First-principles data

| Compound | Symmetry | Case | Theory | Calculated band gap Eg [eV] | experiment |
|---|---|---|---|---|---|
| SiC | P-6m2 | -3% uniaxial strain along [0001] | hybrid DFT (HSE06) | 2.46 | unstrained SiC (6H, P63mc): band gap = 2.86 eV (298 K, indirect) |